Computed values

r²SCAN gives rhombohedral LaYAl6 (space group R3m, No. 160) a product of resistivity and electron mean free path along the least favourable axis of 27.2 ×10⁻¹⁶ Ω m².

r²SCAN predicts that hexagonal Ni2NbSn (space group P63/mmc, No. 194) has a product of resistivity and electron mean free path along the least favourable axis of 17.0 ×10⁻¹⁶ Ω m².